Compound; Symmetry; Case; Functional; Remark; CBM effective mass [m0]; lab value
MgGeSb2; Pna21; +1% biaxial strain in the (001) plane; PBEsol; -; 0.04; -
Mg₃GeO₄; Cm; -; vdW-DF; -; 0.48; -
ordered Mg₀.₂₅Cd₀.₁₂₅Zn₀.₆₂₅O; Cm; -; LDA; -; 0.20; -
cubic antiperovskite Na₃OI; -; -; mBJ; -; 0.40; -
27R-SiC; R3m; +0.8% uniaxial strain parallel to [11-20]; PBEsol; -; 0.39; unstrained SiC (alpha, wurtzite, P63mc): electron mass = 0.6 m_e (300 K)
NbS₂Cl₂; C2/m; -; r2SCAN+D3(BJ); -; 1.90; -
ordered Ba₀.₅Sr₀.₅TiO₃; P4/mmm; +2.4% biaxial strain parallel to (100); GLLB-SC; -; 0.84; -
RbO₄Cl; Cmcm; -; PBEsol; -; 0.61; -
ordered W₀.₂₅Mo₀.₇₅S₂; Pmm2; -; GFN1-xTB (tight binding); doubtful: it relaxed to a cell whose proportions differ from the given one's by over 8%; 0.83; -
BAlAsSb; P3m1; -; PBEsol; -; 0.25; -
Na₄H₃F; Pm-3m; +0.5% uniaxial strain parallel to [110]; rev-vdW-DF2; -; 0.42; -
AgAuCsCl₃; Ama2; +2.4% biaxial strain parallel to (001); BLYP; -; 0.88; -
Cd4ZnTe5; Cm; -1% biaxial strain in the (001) plane; PBEsol; -; 0.06; -
AlInO₃; C2/m; -; PBEsol; -; 0.26; -
T2-Al₂MgC₂; -; +1.2% biaxial strain parallel to (0001); GLLB-SC; -; 0.39; -
SnAl₂SrO₆; I-42m; -; AM05; -; 0.32; -
trigonal Se; P3221; -0.75% uniaxial strain along [11-20]; PBE+D3(BJ); -; 0.09; -
LiSbTi₂S₆; R3; +0.75% uniaxial strain parallel to [0001]; PBE; -; 1.03; -
TaScBa₂O₆; P4/mmm; -2.4% biaxial strain parallel to (001); r2SCAN; doubtful; 0.45; -
Cu₂Se; Pn-3m; -; PBE+U; -; 0.27; -
Sn₄KP₃O₁₂; R3c; -; PBE; doubtful: the result may have an error that comes from the set-up or the analysis; 3.11; -
ordered Hf₀.₅Zr₀.₂₅Ti₀.₂₅O₂; I-42m; -; revTPSS; -; 2.83; -
Mg4SnSiO8; P2/m; at 12 GPa; PBE; -; 0.37; -
In5GaSe6; -; sheet, -0.75% biaxial strain in its plane; PBEsol; -; 0.17; -